Simulation summary

When a neutral Te vacancy in Mg2CdZnTe4 in P-42m is calculated with r²SCAN+rVV10, the net magnetic moment of the vacancy supercell relative to the pristine supercell is 0.00 μB.
When a neutral O vacancy in Ba2ZnNiO5 in Amm2 is calculated with r²SCAN, the net magnetic moment of the vacancy supercell relative to the pristine supercell is 0.00 μB.
We ran r²SCAN on the neutral cadmium vacancy in monoclinic CdAl2SiP4 in No. 7 and found that its net magnetic moment of the vacancy supercell relative to the pristine supercell is 1.44 μB.
When the neutral oxygen vacancy in tetragonal PdTi2O6 in No. 136 is calculated with r²SCAN, the net magnetic moment of the vacancy supercell relative to the pristine supercell is 0.00 μB.